With r2SCAN on r2SCAN+rVV10 geometries, we obtain for the reaction Ge-Se + CH3OH → Ge-OCH3 + H-Se of one molecule with one Ge-Se bond in amorphous GeSe (mean over 3 typical bonds) (remark: barely checked against measurements; a learned potential made the glass; probably about 0.2 eV too low, to judge by coupled cluster on molecules; many such bonds gave no path; at some sites a higher saddle may lie on the way; at some sites it includes a lasting rearrangement of the glass) a ΔE‡ (relative to the separated gas molecule and glass) of 2.71 eV.
Calculations on the reaction Ga-O-H* + Ti(OMe)4 → Ga-O-Ti(OMe)3* + MeOH (next cycle's ligand exchange; following O-H* + GaMe3 → O-GaMe2* + CH4 and then O-GaMe2* + H2O → O-GaMe(OH)* + CH4 and then O-GaMe(OH)* + H2O → O-Ga(OH)2* + CH4; the grafted Ga is bonded to one O and one OH of the surface) on α-cristobalite SiO$_2$(101) surface with 4.9 single silanol groups/nm² (lateral cell size 1.63 nm²) with rev-vdW-DF2//r2SCAN+rVV10 (remark: r2SCAN+rVV10 missed its lab check on barriers; the reference surface relaxed to a lower form; the starting fragment isn't quite the equation's) yield an energy of the transition state with respect to the infinitely separated reactants of -0.95 eV and an E$_a$,rev (from adsorbed products) of 0.19 eV.
With r2SCAN+rVV10, we obtain for the etch step (*Si)2SiBr2 + Cl(g) → (*Si)SiBr2Cl + *Si• (Cl• breaking the Si-Si back bond; once the site has reacted with 1 Br2) on silicon (100)-(2×1) with a single bromine on each dimer atom (A = 1.18 nm² per surface cell) (remark: this method missed its lab check on barriers; includes the strain of a crowded layer; its electronic state is in doubt; one ligand starts as a bridge to another atom; other bonds change too; semilocal DFT tends to lower or remove radicals' barriers; without the halogen atom's spin-orbit coupling) an E$_{TS}$ relative to the separated reactants of -0.21 eV.
Calculations on the reaction Si-N + H2 → Si-H + H-N of one molecule with one Si-N bond in Hf$_2$Si$_2$O$_5$N$_2$ (amorphous) (one scissile bond (1.78 Å) chosen for a low-lying product state, attacked Si centre bound to 3 O and 1 N, leaving-group N bound to 3 Si at 116° and 120° to the scissile bond) with r2SCAN+rVV10 (remark: barely checked against measurements; a learned potential made the glass; probably about 0.2 eV too low, to judge by coupled cluster on molecules; the search is unsure in glasses with a metal) yield a ΔE‡ (relative to the separated gas molecule and glass) of 1.53 eV and a transition-state energy above the molecule's lowest state beside the bond of 1.18 eV.
Calculations on the reaction C=C + NH3 → C(NH2)-CH of one molecule with one C=C bond in a-C:H with 36 at.% H (modeled as C$_{96}$H$_{54}$) (typical C=C bond (1.32 Å) whose attacked C has 3 C neighbours and whose other C has 3 C neighbours angled at 116° and 126° to the bond) with PBE0-D3(BJ) on r2SCAN+rVV10 geometries (remark: barely checked against measurements; the glass is a bond-switching model; probably about 0.2 eV too low, to judge by coupled cluster on molecules) yield a ΔE‡ (relative to the separated gas molecule and glass) of 3.30 eV and a transition-state energy above the molecule's lowest state beside the bond of 3.70 eV.
Calculations on the reaction Ge-S + NH3 → Ge-NH2 + H-S of one molecule with one Ge-S bond in GeS$_2$ (amorphous) (one bond chosen as representative, 2.21 Å long, coordination 4 S at the attacked Ge and 2 Ge at the leaving S, angle at that S 99°) with r2SCAN+rVV10 (remark: barely checked against measurements; a learned potential made the glass; probably about 0.2 eV too low, to judge by coupled cluster on molecules) yield a ΔE‡ (relative to the separated gas molecule and glass) of 1.01 eV and a transition-state energy above the molecule's lowest state beside the bond of 1.70 eV.
Calculations on the reaction Si-C + HBr → Si-Br + H-C of one molecule with one Si-C bond in a-SiC:H with 42 at.% H (modeled as Si$_{40}$C$_{44}$H$_{60}$) (one 1.88 Å Si–C bond picked for a low transition state, attacked Si bonded to 3 C and 1 Si, leaving C bonded to 2 H and 2 Si at 111°, 111° and 112° to the bond) with r2SCAN on r2SCAN+rVV10 geometries (remark: barely checked against measurements; the glass is a bond-switching model; probably about 0.2 eV too low, to judge by coupled cluster on molecules) yield a ΔE‡ (relative to the separated gas molecule and glass) of 0.89 eV and a transition-state energy above the molecule's lowest state beside the bond of 0.84 eV.